Computed values

| formula | space group | system | functional | remark | net spin moment of the cell [μB] | largest spin moment on one atom [μB] |
|---|---|---|---|---|---|---|
| MoSeTe | P-6m2 | substitutional Nb impurity at the Mo site (next to 6 Se), 1 out of 8 | LDA | doubtful | 0.000 | 0.000 |